Computed values

We ran r2SCAN+rVV10 on r2SCAN geometries on manganese interstitial in amorphous Al2O3 (defect charge +2, EF at mid-gap, mean over cells (lowest-energy site in each)) (remark: not checked against measurements; a learned potential made the glass; the glass settled further in some cells) and found that its solution energy relative to bulk Mn is -0.33 eV and its solution energy with a gas-phase Mn atom as reference is -3.79 eV.
When N on O's site with added H near the interface of amorphous Al2O3 on amorphous InGa3Zn2O8 (6.3 Å into the amorphous InGa3Zn2O8 from interface 1) is calculated with hybrid DFT (HSE06) (remark: one site in one model; one charge is only metastable; the passivant doesn't stay bonded at the defect; includes a wider rearrangement of the stack; an unsure charge correction; this method missed its lab check), the thermodynamic transition level ε(+4/+3) relative to the valence band maximum of amorphous InGa3Zn2O8 is 4.51 eV.
We ran DFT (PBEsol) on anatase TiO2:Sc,P (1 Sc and 1 P at Ti sites, 16-formula-unit cell) (relaxed to zero stress, lowest-energy configuration sampled, SG P1, axes as in ideal anatase, a ≤ b) (remark: the same calculation in PBEsol on the r2SCAN+rVV10 structure missed its lab check) and found that its ε∞ along a is 6.56, its clamped-ion permittivity along the b axis is 6.07 and its cc component of the high-frequency dielectric tensor ε∞ is 5.68.
We ran rev-vdW-DF2 on the reaction Co(Me-amd)2* + H* → Co(Me-amd)* + HMe-amd* on Co/Si-terminated CoSi2(110) (HMe-amd: N,N'-dimethylacetamidine, Me-amd: N,N'-dimethylacetamidinate) (remark: this method puts whole depositions too far uphill) and found that its ΔE_rxn (species adsorbed separately) is -2.24 eV.
When the rupture of the Si–N linkage upon H2F3⁻ attack on Si(NHSiH3)(NH2)2–NH2 (a molecular model of silicon nitride) in aqueous media (with 3 extra explicit water molecules and 1 M etchant, via an associative route) is calculated with ωB97M-V/C-PCM//B3LYP-D4 (remark: this method missed its lab check; ωB97M-V's Si-N barriers are far below those from measured etch rates), the Gibbs energy of activation at 25 °C taken as the largest increase from the reactants or any preceding minimum is 34.9 kJ/mol and the log10 of the Eyring rate constant per bond (s⁻¹) at 25 °C and 1 M etchant is 6.7.
When a Sc-on-vanadium substitution in VN in P-6m2 is calculated with optB86b-vdW on r2SCAN geometries (remark: not checked against measurements), the dissolution energy of Sc with elemental bulk Sc and V as reference states is 1.03 eV.
When an O atom (bonded to 3 Ga; 3.76 Å from the defect) at an O vacancy (charge +2; the missing O was bonded to 3 Ga; nearest metals Ga at 1.7 Å, Ga at 2.1 Å, Ga at 2.8 Å, Ga at 3.1 Å and Ga at 3.6 Å) in amorphous Ga2O3 is calculated with LAK on r2SCAN geometries (remark: such values missed their lab check; a learned potential made the glass; includes a lasting rearrangement of the glass), the ¹⁷O C_Q is 4.78 MHz.
We ran hybrid DFT (HSE06) on a Mn-on-Mg substitution in MgO in Fm-3m (charge +2, spin 3/2, about Oh symmetry, nucleus: O with 1 Mn at 1.93 Å and 5 Mg at 2.13 to 2.34 Å, 1.93 Å from the atom with the most spin, mean of 6 alike) and found that its smallest-magnitude principal value of the ¹⁷O hyperfine tensor is -4.11 MHz, its principal component of A(¹⁷O) with the second-largest magnitude is -4.11 MHz, its principal component of A(¹⁷O) with the largest absolute value is 6.66 MHz and its core correction A1c to the ¹⁷O Fermi-contact hyperfine coupling is -0.48 MHz.
We ran ωB97X-D3(BJ) on the gas-phase addition of HF to OsO4 to form OsO3(OH)F and found that its net charge on the Os atom in reactant 1 by Hirshfeld partitioning is 0.97 e, its length of the hydrogen–fluorine bond that reacts in the second reactant is 0.93 Å and its Mayer bond order (MBO) of the reactive H–F bond in the second reactant is 0.97.
We ran DFT (r2SCAN) on a Zn atom (bonded to 4 O; 3.25 Å from the defect) at an O vacancy (charge +2; the missing O was bonded to 4 Zn; nearest metals Zn at 1.7 Å, Zn at 2.4 Å, Zn at 2.7 Å, Zn at 2.9 Å and In at 3.1 Å) in non-crystalline In-Zn oxide of metal composition In:Zn = 1:5 (remark: such values missed their lab check; a learned potential made the glass; includes a lasting rearrangement of the glass) and found that its C_Q (e²qQ/h) of ⁶⁷Zn is -16.1 MHz and its asymmetry parameter η of the electric field gradient tensor is 0.86.
When Al(N(CH3)2)3 adsorbed on Al/Ni-terminated NiAl(110) precovered with 2.4 dmap per nm² (1.64 nm² cell, dmap: 1-dimethylamino-2-propoxide) is calculated with RPBE//rev-vdW-DF2 (remark: the same calculation in rev-vdW-DF2 missed its lab check on clean surfaces; the surface itself rearranges; the layer rearranges into a higher form than its reference, and a lower one may exist; the layer has a lower arrangement that the search missed), the surface binding energy of the adsorbate, Eb (negative if bound) is 1.47 eV and the change in adsorbate binding energy from the clean surface (positive = weakened, negative = strengthened) is 2.22 eV.
We ran ωB97M-V/SMD//B3LYP-D4 with no outer waters on [Zr(C8H4O4)(OH)2(H2O)3] (solvent: water) (capped octahedral, singlet, ligand bound by 2 carboxyl O; ligand, in any protonation state: phthalate) and found that its intrinsic atomic orbital (IAO) charge of the Zr atom is 1.74 e, its intrinsic atomic orbital charge on the phthalate ligand is -1.28 e, its average IAO charge per water ligand is 0.15 e, its IAO group charge averaged over the hydroxide ligands is -0.46 e and its most positive IAO partial charge among the hydrogen atoms is 0.437 e.
We ran rev-vdW-DF2 on the reaction SiH2Cl2* → SiH2Cl* + Cl* on Ni-terminated δ-Ni2Si(100) (axes b < a < c) precovered with 5.7 Cl per nm² (simulation cell of 1.05 nm² in the surface plane) (remark: the barrier may be too high, as the path starts above the reactants' lowest state) and found that its stretched Si-Cl bond length in the TS geometry (bond breaking) is 2.58 Å, its imaginary frequency of the transition state (magnitude, rigid slab) is 60 cm-1, its Bader charge on the adsorbate in the transition state (net) is -0.19 e and its ZPE(TS) − ZPE(reactant state) is -0.01 eV.
When an O-on-As substitution next to an Al-site vacancy in zinc blende AlAs (charge -2, C3v symmetry, local vibrational mode: the 4th highest of 4, 2-fold degenerate, in a phonon gap) is calculated with DFT (r2SCAN) (remark: its lab check passed, but had no case like this), the harmonic vibrational frequency is 241 cm-1 and the harmonic vibrational frequency with ¹⁸O substituted for ¹⁶O at the defect O atom is 239 cm-1.
When an ordered monolayer of the carboxylic acid C7H5F9O2 (R-COOH → RCOO* + H*, R = 1H,1H,2H,2H-perfluorohexyl, H* on a surface anion) on bare (0001) surface of α-Al2O3 (grafting density 3.41 molecules/nm², 2 per simulation cell) is calculated with rev-vdW-DF2 (remark: not checked against measurements), the grafting energy per molecule from the vapour onto the ungrafted surface (favourable when negative) is -2.74 eV and the ΔE_rxn per unit area (vs uncoated surface + gas, negative if exothermic) is -9.3 eV/nm².
We ran LAK on r2SCAN geometries on an O atom (bonded to 2 In and 1 Ga; 2.60 Å from the defect) at interstitial H (charge -1; as H on metal; nearest metals Ga at 1.5 Å, In at 2.3 Å, Ga at 3.2 Å, In at 3.3 Å and Ga at 3.3 Å) in non-crystalline In-Ga oxide of metal composition In:Ga = 1:1 (remark: such values missed their lab check; a learned potential made the glass; usually not the lowest form at this charge) and found that its ¹⁷O C_Q is 5.49 MHz.
We ran r2SCAN+rVV10 on the reaction Si-O + HF → Si-F + H-O of one molecule with one Si-O bond in a-CaMgSi2O6 (for cleavage of an individual 1.62 Å Si–O bond chosen for a low-lying transition state, target Si bearing 4 O, departing O shared by 1 Si and 2 Mg at 110° and 120° to that bond) (remark: barely checked against measurements; a learned potential made the glass; other bonds change too; probably about 0.2 eV too low, to judge by coupled cluster on molecules; the search is unsure in glasses with a metal; the highest of 2 saddles; the attacked bond doesn't fully break) and found that its transition-state energy relative to the gas-phase molecule and pristine glass is -0.49 eV.
When an O atom (bonded to 3 Ga; 2.53 Å from the defect) at an O vacancy (charge +2; the missing O was bonded to 2 In, 1 Ga and 1 Zn; nearest metals In at 2.1 Å, Ga at 2.2 Å, In at 2.3 Å, Zn at 2.6 Å and In at 3.2 Å) in a-InGaZnO (In:Ga:Zn = 2:3:1) is calculated with DFT (r2SCAN) (remark: not checked against measurements; a learned potential made the glass; without the cell's charged background, about 0.2 eV higher per unit of positive charge; with the core hole its sign may differ), the ΔEB(O 1s, initial state) with respect to the pristine-film O average is 0.76 eV and the initial-state ΔBE(O 1s) vs. the same atom without the defect is 0.54 eV.
We ran G0W0@ωB97X-D3(BJ)//ωB97X-D3(BJ) on gaseous Ge(dmae)2 (name: bis(2-dimethylaminoethoxo)germanium) and found that its binding energy of occupied level 1 counted down from the HOMO, degenerate levels counted once is 7.4 eV, its binding energy of occupied level 2 counted down from the HOMO, degenerate levels counted once is 8.8 eV, its binding energy of occupied level 3 counted down from the HOMO, degenerate levels counted once is 9.2 eV, its binding energy of occupied level 4 counted down from the HOMO, degenerate levels counted once is 9.6 eV, its binding energy of occupied level 5 counted down from the HOMO, degenerate levels counted once is 10.0 eV and its binding energy of occupied level 6 counted down from the HOMO, degenerate levels counted once is 10.2 eV.
We ran optB88-vdW//rev-vdW-DF2 on SiH2I2 adsorbed on Si-terminated tetragonal WSi2(112) precovered with 4.8 CH3 per nm² (1.24 nm² cell) (remark: the same calculation in rev-vdW-DF2 missed its lab check on clean surfaces) and found that its surface binding energy of the adsorbate, Eb (negative if bound) is -0.45 eV and its change in adsorbate binding energy from the clean surface (positive = weakened, negative = strengthened) is 0.25 eV.
We ran RPBE ΔSCF on r2SCAN+rVV10 geometries on a Ti atom (bonded to 4 F, and to Mo of the surface) of intact adsorbed TiF4 on bare Mo(110) (coverage 0.89 per nm²) (remark: its lab check passed, but had no case like this; its calibration, in a metal, may not carry over; less sure for a transition metal in a compound) and found that its binding energy of the Ti 2p3/2 photoemission line (zero at the Fermi level, calibrated using one measured line) is 455.39 eV.
We ran ωB97M-V//ωB97X-D3(BJ) on the gas-phase protolysis Ti(N(CH3)2)3Cp + HI → Ti(N(CH3)2)2CpI + HN(CH3)2 and found that its Eckart tunnelling correction κ for the highest-energy TS at 100 °C is 1, its Eckart tunnelling correction κ for the highest-energy TS at 200 °C is 1, its Eckart tunnelling correction κ for the highest-energy TS at 300 °C is 1 and its Eckart tunnelling correction κ for the highest-energy TS at 400 °C is 1.
When the band of the Hf-N stretch of N bonded to two C and Hf (mixed with the rock of CH3 bonded to N; one mode per cell) at the reacting site after the step Hf(NMe2)4 → Hf(NMe2)3* + NMe2* on clean (111) surface of iridium (lateral cell size 1.0 nm²) is calculated with DFT (PBEsol) (remark: such values missed their lab check in r2SCAN+rVV10; the product may have lower forms), the harmonic frequency is 504 cm-1.
We ran DFT (r2SCAN) on a Nb-on-Hf substitution next to H at an interstitial site in monoclinic HfO2 (overall spin moment 0 μB when the defect charge is +2, 1 μB when it is +1, metastable arrangement when it is +1) (remark: the pair isn't bound at some charges) and found that its configuration-coordinate difference ΔQ between the q = +2 and q = +1 equilibrium geometries is 1.29 amu^½ Å and its largest single-atom relaxation between charge states +2 and +1 is 0.11 Å.
When missing O atom with H added, near the boundary of amorphous Al2O3 on amorphous SiO2 (2.6 Å deep in a-Al2O3, measured from interface 1) is calculated with hybrid DFT (HSE06) (remark: one site in one model; this method missed its lab check), the A_iso(27Al) of the atom with the highest spin population, q = 0 is 1426.6 MHz.
We ran r2SCAN+rVV10 on the ligand transfer F* + GeCl4 → Cl* + GeFCl3, which hands Cl to the added Al atom (originally bonded to 5 F) on α-AlF3(01-12) with one added AlF3 unit (1.92 nm² cell) (remark: the product has a lower form) and found that its equilibrium length of the newly formed Cl-Al bond in the optimized product structure is 2.06 Å.
We ran r2SCAN ΔSCF on a Hf atom (bonded to 5 O at 1.94 to 2.25 Å and 1 H at 2.21 Å; bonded to the added H; 3.0 Å into the monoclinic HfO2(010) from the electrode's outer plane) at H on O's site (2.0 Å into the monoclinic HfO2(010) from the electrode's outer plane) in a stack of m-HfO2(010) with TiN(001) top and bottom electrodes and 3.7 additional O atoms per nm² (remark: atoms' shifts narrowly missed their lab check; one small model of the interface; a final state screened by an electron from the metal, up to 1 eV under the poorly screened one; the oxide's binding energies are probably too high) and found that its EB^F(Hf 4f, solid) − EB^V(Hf 4f, HfF4 gas) is -8.52 eV.
We ran ωB97M-V//ωB97X-D3(BJ) on electron-impact ion-pair formation from the gas-phase NbF5–pyridine adduct, giving NbF5⁻ and the pyridine radical cation with the electron scattered (py: pyridine) (remark: not checked against measurements) and found that its minimum energy thermochemically required for the reaction at 0 K is 8.48 eV.
We ran r2SCAN+rVV10 on the band of the rock of CH3 bonded to C (mixed with the rock of CH2 bonded to C and O; the 3rd highest in wavenumber of 3 such; one mode per cell) at the reacting site after the step O-H* + SiMe3(OEt) → O-SiMe2(OEt)* + CH4 on hydroxylated α-cristobalite SiO2(101) (single silanols, 4.9 OH/nm²) (lateral cell size 1.6 nm²) (remark: the product may have lower forms) and found that its participation of the named motion in the band is 36 %.
We ran HSE06 on r2SCAN+rVV10 geometries on antipolar orthorhombic Pbca Hf0.5Zr0.5O2 with a scandium cation fraction of 12.5% and a compensating oxygen-vacancy concentration of 3.12% of O sites (epitaxially strained to the (001) plane of the polar phase at 0% biaxial strain, in its own lowest-energy orientation, single Hf14Zr14Sc4O62 SQS) (remark: not checked against measurements) and found that its highest occupied level relative to that of the polar Pca2_1 film, aligned at the anions is -0.09 eV and its conduction band edge relative to that of the polar Pca21 film, with levels aligned at the anions is -0.05 eV.
When gaseous SiMe3(tBu) (name: (tert-butyl)trimethylsilane) is calculated with binary-encounter-Bethe (BEB) theory on G0W0 levels//ωB97X-D3(BJ) (remark: this method missed its lab check), the peak total electron-impact ionisation cross-section is 25.3 Å².
We ran HISS on Si at the N site near the Si3N4-on-GaN polar-face interfaces (interface 1 (Si3N4 on Ga-polar GaN(0001)), 3.9 Å into the GaN) (remark: one site in one model; a metastable level in HSE06; includes a wider rearrangement of the stack; the same calculation in HSE06 missed its lab check) and found that its E(+2/+1) − EV, with EV of GaN is 3.07 eV and its E(+1/0) − EV, with EV of GaN is 2.57 eV.